Calculated properties

1. antifluorite Rb2Se (Fm-3m): PBEsol calculated energy band gap 1.81 eV
2. Ga$_{7}$InP$_{5}$As$_{3}$ (Cm): HSE06@PBE calculated energy band gap 1.56 eV
3. CrTiNbN3 (P-3m1), P-3m1 order with 33% unlike pairs: PBEsol calculated energy band gap 0.00 eV
4. VTaSe$_{5}$ (Cmmm): PBE calculated energy band gap 0.00 eV